Calculated properties

r²SCAN predicts that Ti₀.₄₉Ge₀.₁₅Te₀.₃₆Ox glass (remark: a learned potential made the glass) has a static dielectric constant of 20.5. r2SCAN with HSE06's shift gives Sb₀.₅Se₀.₂₄Te₀.₂As₀.₀₆ glass (remark: a learned potential made the glass) a n(1550 nm) of 4.900. r²SCAN predicts that Hf₀.₈₅Si₀.₁₅Ox glass (remark: a learned potential made the glass) has a static dielectric constant of 15.6. r²SCAN predicts that glassy Co₀.₇Hf₀.₁₈Fe₀.₁₂ (remark: a learned potential made the glass) has a material density of 10.41 g/cm3, a CN_avg of 12.5, a bond length averaged over all bonds of 2.629 Å and a formation energy relative to the pure elements of -0.0469 eV/atom.